Simulation summary

PtCu0.75Fe2.25 (space group Pm-3m, No. 221), random solid solution by r²SCAN -> average volume per atom 13.0 Å³ per atom